Within PBEsol, the (001) face of OsGa₂ (Fddd) (10.9 Å slab) is found to have a surface energy γ of 2.03 J/m^2.
In experiments on Ba2CaUO6 (perovskite type), the formation enthalpy is -3295.8 kJ/mol (298.15 K, solution calorimetry). Ba₂CaUO₆ (P2₁/c) was studied in mBEEF (remark: doubtful: it includes the strain energy of another functional's geometry), where its ΔHf equals -3.40 eV/atom.
Within r2SCAN, Cu₅Ge (C2/m) is found to have a V/N of 12.0 Å^3/atom.
The (100) surface of WRuNi2 (I-4m2) (5.5 Å film) was studied in GAM (remark: doubtful: it includes the strain energy of another functional's geometry), where its surface energy γ equals 3.07 J/m^2.
Within SevenNet-0 (machine-learned potential), neutral interstitial titanium in TiPt₄S₄Se₆ (P3m1) (relative to the pure elements, supercell of 45 atoms) (remark: doubtful: it includes the strain energy of another functional's geometry) is found to have a defect formation enthalpy ΔHf of -2.71 eV.
Ta₄SbS₇ (C2/m) (closely spaced impurity pair) was studied in MS1, where its density of states within about 0.4 eV of the Fermi energy equals 0.539 states/eV per atom.
The (100) face of InGa₂P₃ (C2/m) (6.0 Å slab) was studied in PBEsol, where its surface energy γ equals 0.75 J/m^2.
Within v2-sregTM, a neutral Sb vacancy in Ti10Al3Sb3 (P-62m) (32-atom cell) is found to have a density of states within about 0.4 eV of the Fermi energy of 0.996 states/eV per atom.